r2SCAN+D3(BJ)+SOC predicts that monoclinic RhSbS3 [P21/m] has a volume per atom of 20 Å^3/atom.
GFN1-xTB (tight binding) predicts that AlIn3Ga6P10 [P1] has a volume per atom of 23 Å^3/atom.
HSE06 gives tetragonal SrLa2S2F4 [I4/mmm] a volume per atom of 18 Å^3/atom.
HSE06 gives tetragonal ScMnRuSi2 [I-4m2] a volume per atom of 15 Å^3/atom.